Relaxed structures from a DFT study of C on In's site at the In core of the 30° Shockley partial in InP (F-43m)

They can include metastable forms and reference structures, such as a clean host or a free molecule. Learned potentials proposed many of the starting structures, and made any amorphous part.

The host after the guest has left (288 In and 288 P atoms), relaxed in r2SCAN:
576
Lattice="22.3452 -20.4671 0.9988 21.172 20.4671 -0.9253 0 0 16.707" pbc="T T T"
P 13.006 9.792 -0.406
In 27.543 7.225 -0.258
P 27.511 9.78 -0.259
In 15.435 10.634 -0.276
In 29.908 10.642 -0.342
P 17.894 6.389 -0.227
P 25.139 6.376 -0.196
In 20.313 7.228 -0.192
P 20.285 9.782 -0.208
In 22.698 10.629 -0.204
P 15.466 13.196 -0.249
P 22.701 13.185 -0.165
In 17.89 14.044 -0.174
In 25.106 14.035 -0.201
In 25.209 3.821 -0.137
P 17.966 16.602 -0.078
P 25.133 16.591 -0.118
In 20.39 17.471 -0.06
In 15.857 0.443 0.033
In 22.938 0.415 0.023
P 13.522 -0.48 0.137
In 28.009 -2.984 0.241
In 13.548 -3.036 0.291
P 30.528 -7.225 0.392
P 32.968 -3.744 0.371
In 11.176 -6.57 0.481
In 32.95 -6.329 0.485
P 11.227 -4.053 0.491
P 8.737 -7.283 0.618
In 6.348 -3.004 0.736
In 35.419 -3 0.824
P 6.401 -0.441 0.871
In 4.069 0.472 0.992
P 42.967 -0.438 1.096
P 35.719 -0.453 1.229
In 40.572 0.429 1.17
P 4.412 3.006 1.242
In 6.862 3.835 1.302
P 6.924 6.391 1.418
In 35.988 3.906 1.501
P 9.979 -0.638 1.629
P 35.972 6.45 1.551
In 9.361 7.208 1.615
In 33.556 0.67 1.665
P 11.893 2.923 1.716
P 33.563 3.152 1.702
In 31.146 7.283 1.711
P 31.13 9.83 1.729
In 11.796 10.675 1.664
In 14.303 3.829 1.843
P 14.244 6.385 1.763
P 28.756 6.398 1.825
P 16.654 9.789 1.823
In 26.311 10.626 1.839
In 28.801 3.844 1.878
P 21.523 6.377 1.904
In 16.669 7.231 1.851
In 23.934 7.224 1.894
P 23.903 9.78 1.882
In 19.075 10.633 1.879
P 19.094 13.191 1.915
P 26.306 13.183 1.873
In 21.508 14.044 1.932
P 19.182 2.976 1.953
P 26.413 2.97 1.954
In 21.595 3.822 1.97
P 21.57 16.602 2.023
In 23.98 17.469 1.996
P 24.169 -0.442 2.108
P 31.373 -0.435 2.062
In 12.246 0.412 2.141
In 19.345 0.427 2.132
In 26.566 0.417 2.085
In 21.941 -16.616 2.246
P 16.944 -0.427 2.183
P 19.533 -17.477 2.295
P 22.009 -14.057 2.332
In 24.424 -13.206 2.338
In 21.995 -6.391 2.337
P 21.929 -3.836 2.262
In 17.101 -2.981 2.297
In 24.343 -2.992 2.272
In 17.207 -13.188 2.392
P 17.202 -10.635 2.422
P 24.449 -10.646 2.369
In 19.611 -9.791 2.372
In 26.87 -9.799 2.416
P 19.583 -7.236 2.355
P 26.865 -7.237 2.386
In 14.752 -6.406 2.445
P 14.708 -3.848 2.406
P 29.255 -3.818 2.365
In 31.695 -2.977 2.437
In 29.288 -6.383 2.465
In 9.964 -3.104 2.474
P 31.728 -10.684 2.561
In 12.374 -9.822 2.564
P 12.356 -7.271 2.606
P 34.161 -7.217 2.604
In 7.532 -6.435 2.714
In 36.595 -6.393 2.828
P 7.561 -3.883 2.773
In 7.831 0.431 2.801
P 36.645 -3.833 2.927
In 39.092 -2.998 3.008
P 2.982 -0.439 3.096
P 39.33 -0.444 3.219
In 0.594 0.436 3.154
In 36.942 0.433 3.385
P 8.138 2.932 3.374
P 37.099 3.001 3.584
In 10.595 3.728 3.743
P 10.586 6.312 3.726
In 34.767 7.257 3.667
In 32.351 3.925 3.846
P 32.346 6.471 3.786
In 13.002 7.217 3.833
P 13.006 9.79 3.773
In 29.924 10.66 3.827
In 27.552 7.236 3.923
P 27.524 9.792 3.918
In 15.431 10.642 3.901
P 15.455 13.205 3.925
P 15.526 2.971 3.969
P 29.989 2.998 3.964
In 17.954 3.818 4.027
In 25.215 3.824 4.042
P 17.888 6.375 3.951
P 25.148 6.38 3.98
In 20.308 7.223 3.987
P 20.287 9.781 3.968
In 22.701 10.633 3.974
P 22.716 13.193 4.01
In 17.881 14.045 4.002
In 25.125 14.051 3.976
In 30.147 0.452 4.144
P 22.813 2.969 4.065
P 17.943 16.602 4.096
P 25.193 16.614 4.056
In 20.364 17.464 4.117
P 20.577 -0.439 4.206
P 27.755 -0.439 4.187
In 15.661 0.426 4.235
In 22.969 0.417 4.188
P 23.135 -17.473 4.331
In 25.554 -16.61 4.337
In 20.718 -2.991 4.345
In 18.327 -16.617 4.396
P 25.63 -14.054 4.431
In 20.799 -13.204 4.426
P 23.209 -7.24 4.433
In 18.375 -6.397 4.446
P 18.316 -3.842 4.378
P 25.569 -3.841 4.378
In 27.989 -2.983 4.426
P 13.222 -0.435 4.366
P 18.39 -14.056 4.47
In 28.054 -13.208 4.498
P 20.813 -10.645 4.459
P 28.091 -10.647 4.515
In 15.997 -9.805 4.523
In 23.228 -9.798 4.454
P 15.973 -7.252 4.515
In 25.628 -6.398 4.462
In 13.476 -2.986 4.473
P 13.598 -10.665 4.617
In 30.518 -9.796 4.629
P 30.531 -7.224 4.572
P 32.995 -3.739 4.578
In 11.115 -6.361 4.668
In 32.952 -6.316 4.669
P 11.059 -3.769 4.685
P 8.732 -7.255 4.792
In 6.436 -2.998 4.904
In 35.451 -2.878 5.013
P 6.744 -0.439 4.993
In 4.298 0.429 5.132
P 42.883 -0.444 5.276
In 40.493 0.424 5.344
P 35.576 -0.353 5.365
P 4.449 2.983 5.407
In 6.886 3.819 5.46
P 6.935 6.381 5.581
In 35.883 3.878 5.695
P 35.965 6.433 5.742
In 9.365 7.209 5.784
In 11.796 10.677 5.841
P 11.843 2.888 5.923
P 33.521 3.02 5.862
P 14.231 6.362 5.944
In 31.141 7.293 5.885
P 31.127 9.838 5.903
In 14.275 3.797 6.032
P 28.756 6.392 6.004
In 16.658 7.219 6.025
P 16.649 9.78 5.994
In 26.31 10.62 6.015
P 19.19 2.975 6.127
P 26.41 2.967 6.136
In 21.602 3.82 6.146
In 28.804 3.833 6.071
P 21.527 6.375 6.079
In 23.938 7.22 6.07
P 23.903 9.776 6.058
In 19.072 10.629 6.052
P 19.095 13.188 6.084
P 26.299 13.175 6.056
In 21.509 14.045 6.102
P 31.341 -0.419 6.203
P 21.574 16.604 6.185
In 23.984 17.478 6.152
P 16.967 -0.437 6.28
P 24.144 -0.448 6.298
In 19.362 0.425 6.269
In 26.535 0.412 6.261
In 21.923 -16.617 6.423
P 21.922 -3.841 6.447
P 19.516 -17.485 6.468
P 21.998 -14.06 6.508
In 24.412 -13.203 6.516
P 24.441 -10.647 6.545
P 19.578 -7.24 6.54
In 21.99 -6.397 6.519
P 14.709 -3.858 6.532
P 29.232 -3.84 6.539
In 17.101 -2.989 6.453
In 24.335 -2.998 6.451
In 17.194 -13.197 6.573
P 17.198 -10.641 6.608
In 19.606 -9.796 6.553
In 26.863 -9.806 6.595
P 26.853 -7.248 6.562
In 14.757 -6.413 6.602
In 29.276 -6.396 6.64
In 31.643 -2.923 6.586
In 12.105 0.404 6.562
P 31.73 -10.684 6.735
In 12.375 -9.828 6.699
P 12.359 -7.279 6.694
P 34.163 -7.217 6.782
In 7.527 -6.451 6.903
In 9.928 -3.102 6.914
In 36.591 -6.378 7.004
P 7.529 -3.904 6.994
In 33.603 0.615 6.976
P 36.643 -3.818 7.102
In 39.089 -2.995 7.194
P 3.007 -0.426 7.182
In 7.686 0.448 7.226
In 0.609 0.436 7.265
P 39.302 -0.444 7.424
In 36.883 0.4 7.477
P 8.093 2.967 7.576
P 9.935 -0.629 7.739
P 37.085 2.968 7.737
In 34.76 7.285 7.841
In 10.563 3.747 7.939
In 32.369 3.959 7.917
P 10.576 6.325 7.905
P 13.007 9.792 7.948
P 32.34 6.5 7.969
In 12.998 7.22 8.01
In 29.91 10.638 8.007
P 15.557 2.976 8.142
P 30.014 2.978 8.14
P 17.896 6.388 8.125
In 27.55 7.22 8.102
P 20.285 9.783 8.143
P 27.513 9.776 8.097
In 15.434 10.64 8.072
In 22.699 10.628 8.149
P 15.463 13.202 8.091
In 30.08 0.403 8.233
P 22.809 2.965 8.248
In 17.97 3.837 8.198
In 25.215 3.814 8.227
P 25.144 6.371 8.16
In 20.315 7.227 8.162
P 22.7 13.185 8.186
In 17.889 14.044 8.175
In 25.106 14.035 8.152
P 25.132 16.591 8.234
P 17.967 16.6 8.265
In 20.388 17.473 8.289
P 27.702 -0.454 8.372
P 20.535 -0.433 8.393
In 15.861 0.443 8.387
In 22.942 0.412 8.379
P 23.141 -17.476 8.494
In 25.562 -16.614 8.494
In 20.701 -2.985 8.523
P 13.524 -0.48 8.491
In 18.305 -16.631 8.564
P 18.386 -14.069 8.646
P 25.632 -14.057 8.595
In 20.792 -13.212 8.604
P 20.813 -10.653 8.636
In 23.225 -9.804 8.633
P 23.206 -7.248 8.611
In 18.362 -6.39 8.626
In 25.624 -6.405 8.638
P 25.56 -3.85 8.556
P 18.294 -3.833 8.557
In 13.549 -3.035 8.644
In 27.977 -2.994 8.596
In 28.061 -13.222 8.665
P 28.092 -10.657 8.689
In 15.985 -9.793 8.701
P 15.955 -7.236 8.697
P 30.529 -7.23 8.747
P 32.974 -3.734 8.726
P 13.575 -10.625 8.798
In 30.518 -9.802 8.805
In 11.177 -6.57 8.834
In 32.948 -6.314 8.839
P 11.227 -4.053 8.845
P 8.738 -7.286 8.97
In 6.348 -3.006 9.088
In 35.422 -2.922 9.192
P 6.398 -0.442 9.222
In 4.064 0.47 9.339
P 42.955 -0.435 9.437
In 40.555 0.428 9.493
P 35.725 -0.407 9.647
P 4.411 3.004 9.594
In 6.861 3.835 9.655
P 6.923 6.391 9.772
In 35.932 3.86 9.852
P 35.971 6.42 9.903
P 9.978 -0.638 9.982
P 33.511 3.158 10.027
In 9.361 7.207 9.969
In 11.795 10.676 10.017
P 11.893 2.923 10.069
P 14.245 6.385 10.116
In 31.135 7.299 10.069
P 31.127 9.843 10.088
In 14.303 3.828 10.196
In 28.835 3.817 10.239
P 28.759 6.381 10.185
In 16.669 7.231 10.201
In 23.938 7.222 10.248
P 16.653 9.789 10.17
P 23.904 9.779 10.235
In 19.074 10.633 10.23
In 26.312 10.626 10.193
P 26.306 13.182 10.227
P 31.26 -0.446 10.342
P 19.184 2.976 10.308
P 26.429 2.97 10.32
In 21.598 3.821 10.327
P 21.526 6.376 10.258
P 19.093 13.191 10.265
In 21.507 14.046 10.283
In 23.979 17.47 10.348
P 21.569 16.604 10.373
P 16.949 -0.426 10.538
P 24.155 -0.446 10.479
In 12.246 0.411 10.494
In 19.351 0.427 10.489
In 26.547 0.417 10.46
In 33.541 0.656 10.504
P 19.522 -17.482 10.634
In 21.93 -16.621 10.592
P 21.922 -3.84 10.617
In 24.335 -2.996 10.628
P 22.004 -14.063 10.682
In 17.196 -13.198 10.743
In 24.419 -13.212 10.69
P 24.444 -10.653 10.722
In 19.607 -9.797 10.725
P 19.58 -7.24 10.709
P 26.855 -7.249 10.738
In 21.991 -6.395 10.692
P 29.231 -3.838 10.713
In 17.103 -2.98 10.651
P 17.2 -10.642 10.775
In 26.865 -9.808 10.768
In 14.752 -6.404 10.798
In 29.277 -6.395 10.813
P 14.709 -3.847 10.76
In 9.963 -3.103 10.827
In 31.651 -2.942 10.751
P 31.728 -10.685 10.915
In 12.374 -9.818 10.918
P 12.357 -7.267 10.96
P 34.164 -7.216 10.954
In 7.534 -6.438 11.067
P 7.56 -3.885 11.126
In 36.602 -6.401 11.176
In 7.828 0.431 11.153
P 36.664 -3.844 11.261
In 39.112 -3.011 11.362
P 2.979 -0.437 11.445
In 0.589 0.437 11.497
P 39.426 -0.469 11.592
In 37.041 0.357 11.716
P 8.137 2.931 11.727
P 37.108 2.949 11.915
In 34.777 7.263 12.005
In 10.594 3.727 12.097
P 10.585 6.31 12.08
P 13.007 9.788 12.125
In 32.389 3.986 12.162
P 32.346 6.516 12.15
In 13.001 7.215 12.186
In 29.922 10.662 12.188
P 15.525 2.972 12.322
P 30.042 2.971 12.325
P 17.887 6.377 12.302
P 25.151 6.379 12.337
In 20.306 7.224 12.338
In 27.556 7.233 12.274
P 20.285 9.782 12.32
P 27.524 9.79 12.273
In 15.434 10.633 12.252
In 22.7 10.635 12.325
P 15.462 13.193 12.274
In 25.124 14.053 12.328
P 22.818 2.971 12.423
In 17.952 3.82 12.379
In 25.223 3.823 12.399
P 22.714 13.195 12.362
In 17.886 14.037 12.359
P 25.191 16.615 12.409
In 30.147 0.394 12.484
P 17.953 16.594 12.456
In 20.372 17.462 12.472
P 20.58 -0.437 12.568
P 27.75 -0.447 12.565
In 15.66 0.427 12.587
In 22.974 0.42 12.561
P 23.132 -17.473 12.678
In 18.319 -16.628 12.737
In 25.552 -16.611 12.687
P 18.317 -3.84 12.733
P 25.564 -3.845 12.733
In 20.719 -2.989 12.702
P 13.221 -0.435 12.72
P 18.391 -14.065 12.818
P 25.629 -14.054 12.783
In 20.798 -13.208 12.777
P 20.813 -10.648 12.812
In 23.227 -9.8 12.807
P 23.208 -7.242 12.787
In 18.377 -6.395 12.801
In 25.628 -6.401 12.815
In 13.476 -2.986 12.826
In 27.984 -2.992 12.774
In 28.054 -13.207 12.851
P 28.092 -10.645 12.868
In 16.002 -9.8 12.874
P 15.975 -7.248 12.869
P 30.535 -7.221 12.92
P 32.992 -3.725 12.898
P 13.603 -10.659 12.97
In 30.52 -9.794 12.982
In 11.114 -6.359 13.022
In 32.954 -6.31 13.012
P 11.058 -3.767 13.039
P 8.731 -7.253 13.149
In 6.435 -2.998 13.256
P 6.741 -0.438 13.346
In 35.464 -2.968 13.355
In 33.602 0.655 13.361
In 4.295 0.43 13.483
P 42.918 -0.447 13.641
In 40.539 0.431 13.715
P 35.839 -0.469 13.815
P 4.446 2.984 13.759
In 6.884 3.819 13.812
P 6.934 6.381 13.935
In 35.957 3.896 14.009
P 35.982 6.444 14.084
In 9.365 7.209 14.138
P 33.577 3.086 14.211
In 11.796 10.676 14.192
P 11.842 2.888 14.276
P 14.23 6.361 14.297
In 31.141 7.297 14.254
P 16.65 9.778 14.35
P 31.128 9.84 14.266
In 14.273 3.797 14.385
In 28.823 3.83 14.389
P 21.524 6.378 14.431
P 28.759 6.39 14.359
In 16.658 7.218 14.379
In 23.934 7.224 14.42
P 23.9 9.779 14.41
In 19.071 10.626 14.407
In 26.308 10.623 14.366
P 19.096 13.185 14.443
P 26.298 13.177 14.408
P 19.187 2.977 14.48
P 26.426 2.97 14.495
In 21.598 3.824 14.497
In 21.51 14.044 14.457
P 21.576 16.602 14.543
In 23.986 17.478 14.508
P 16.964 -0.437 14.634
P 31.509 -0.364 14.565
In 19.357 0.427 14.624
In 26.567 0.417 14.644
P 24.169 -0.441 14.667
P 19.524 -17.477 14.815
In 21.932 -16.612 14.774
P 21.929 -3.836 14.804
In 17.1 -2.988 14.807
In 24.343 -2.992 14.809
P 22.004 -14.054 14.86
In 17.212 -13.188 14.919
In 24.417 -13.196 14.868
P 24.448 -10.639 14.898
In 19.613 -9.79 14.906
In 26.87 -9.794 14.948
P 19.583 -7.234 14.894
P 26.868 -7.233 14.914
In 21.996 -6.391 14.873
P 14.708 -3.857 14.885
P 29.263 -3.813 14.884
In 31.682 -2.895 14.919
In 12.104 0.404 14.915
P 17.205 -10.634 14.96
In 12.376 -9.826 15.049
P 12.359 -7.277 15.048
In 14.757 -6.412 14.955
In 29.293 -6.376 14.988
P 31.729 -10.683 15.088
P 34.163 -7.217 15.129
In 7.526 -6.449 15.258
P 7.528 -3.902 15.348
In 9.927 -3.101 15.267
In 36.603 -6.413 15.361
P 36.662 -3.855 15.454
P 3.018 -0.427 15.542
In 39.101 -3 15.55
In 0.625 0.438 15.632
In 7.684 0.448 15.58
P 39.352 -0.448 15.797
In 36.975 0.458 15.889
P 8.092 2.967 15.929
P 9.934 -0.628 16.093
P 37.117 3.008 16.091
In 34.769 7.286 16.181
In 10.562 3.747 16.293
In 32.372 3.914 16.287
P 10.576 6.325 16.259
P 32.36 6.462 16.319
In 12.997 7.22 16.363
P 15.554 2.977 16.495
P 30.013 3.003 16.499
In 30.204 0.456 16.6
P 22.805 2.968 16.597
In 17.967 3.838 16.551
P 20.532 -0.432 16.745
P 27.815 -0.434 16.729
P 23.143 -17.472 16.85
In 25.564 -16.611 16.848
In 18.349 -16.614 16.924
P 25.634 -14.054 16.949
P 18.295 -3.832 16.911
P 25.585 -3.833 16.91
In 20.702 -2.983 16.877
P 18.398 -14.055 17
In 20.805 -13.202 16.958
In 28.062 -13.219 17.019
P 28.093 -10.653 17.043
P 20.822 -10.643 16.99
In 23.235 -9.794 16.987
P 15.955 -7.236 17.05
P 23.22 -7.236 16.965
In 18.363 -6.389 16.978
In 25.639 -6.391 16.992
P 13.575 -10.626 17.148
In 15.987 -9.793 17.052
In 30.518 -9.8 17.158
